{"formula": "As2C6Sn2Ta2Ti7", "sg": "#10", "xc": "r²SCAN", "magnetic moment [μ_B/atom]": 0.0}
{"formula": "AlVO4", "sg": "Cmcm", "xc": "r²SCAN", "magnetic moment [μ_B/atom]": 0.0}
{"formula": "TiCuSi", "sg": "I4/mmm", "xc": "r²SCAN", "magnetic moment [μ_B/atom]": 0.0}
{"formula": "LiMg26Se26I", "sg": "F-43m", "xc": "PBEsol", "magnetic moment [μ_B/atom]": 0.0}
{"formula": "AlSiTc", "sg": "#107", "xc": "r²SCAN", "magnetic moment [μ_B/atom]": 0.0}
{"formula": "N5Nb2TiZr", "sg": "#8", "xc": "r²SCAN", "magnetic moment [μ_B/atom]": 0.0}
{"formula": "Hg3Mo8Se16", "sg": "#164", "xc": "r2SCAN+rVV10", "magnetic moment [μ_B/atom]": 0.0}
{"formula": "Ac2MgN4Si", "sg": "#62", "xc": "r2SCAN+rVV10", "magnetic moment [μ_B/atom]": 0.0}